formula  system  theory  remark  A_iso(¹H) [MHz]  A_min(¹H) (hyperfine principal value of smallest magnitude) [MHz]  middle eigenvalue of the ¹H hyperfine matrix (ordered by magnitude) [MHz]  principal hyperfine parameter Aii of ¹H (largest in magnitude) [MHz]
amorphous Ga-Zn oxide (Ga:Zn = 5:1)  H atom (neighbours Ga at 1.68 Å (which has 2 O), Ga at 1.74 Å (4 O); nearest O at 2.52 and 2.67 Å) at an O vacancy holding one H (charge 0; as H on metal; the missing O was bonded to 3 Ga; nearest metals Ga at 1.6 Å, Ga at 1.8 Å, Ga at 2.3 Å, Ga at 3.4 Å and Ga at 3.5 Å)  DFT-r2SCAN  not checked against measurements; a learned potential made the glass; this form is never the stable one in HSE06  149  143  147  157